DFT results

We ran rev-vdW-DF2 + harmonic transition-state theory on B migration at Ru(10-11) (toward the bulk) (1.5 × 10¹⁴ B atoms/cm², migration from the most favorable site no deeper than 2.15 Å to the most favorable one 2.15–4.3 Å deep) (remark: not checked against measurements; a host atom moved far off its site) and found that its log10 of the rate constant in s⁻¹ (200 °C) is -11.6, its log10 of the rate constant in s⁻¹ (300 °C) is -7.4 and its log10 of the rate constant in s⁻¹ (400 °C) is -4.4.